With vdW-DF-cx, we obtain for Cs2SrMnI2Br4 [I4/mmm] a net spin moment of 0.50 μB/atom. Calculations on Cs2MoCl5 [P4/mmm] with PBEsol+SOC (remark: not the ground state) yield a net spin moment of 0.37 μB/atom.